[ωB97X-D3(BJ)] pre-reactive complex for the silylation reaction YCl₃ + SiHCl₃ → Y(SiCl₃)Cl₂ + HCl in the gas phase, singlet: ΔS with respect to the free reactants at 298 K and 1 bar = -160.7 J/(mol K), d(Y–Cl) of the shorter extra bond linking the two reactants = 2.90 Å, Y–Cl Mayer bond order (shorter extra bond linking the reactants) = 0.24, d(Y–Cl) of the longer extra bond linking the two reactants = 2.91 Å, Y–Cl Mayer bond order (longer extra bond linking the reactants) = 0.24, q_Hirshfeld (first reactant fragment) = -0.37 e
[ωB97X-D3(BJ)] the product complex of the gas-phase ligand exchange SnHCl + AlH3 → SnH2 + AlH2Cl, singlet: ΔS with respect to the free reactants at 298 K and 1 bar = -147.9 J/(mol K), length of the additional Sn-Al bond between the two reactants = 2.80 Å, Mayer bond order (MBO) of the additional Sn–Al bond linking the reactants = 0.42, length of the additional Sn-H bond between the two reactants = 1.95 Å, Mayer bond order (MBO) of the additional Sn–H bond linking the reactants = 0.44, q_Hirshfeld (first reactant fragment) = -0.05 e
[ωB97X-D3(BJ)] product adduct in the gas-phase ligand-exchange reaction of AlH(CH₃)₂ with SnCl₄ to give AlH(CH₃)Cl and Sn(CH₃)Cl₃, singlet: ΔS with respect to the free reactants at 298 K and 1 bar = -160.3 J/(mol K), length of the additional Al-Cl bond between the two reactants = 2.39 Å, Mayer bond order (MBO) of the additional Al–Cl bond linking the reactants = 0.49, q_Hirshfeld (first reactant fragment) = 0.05 e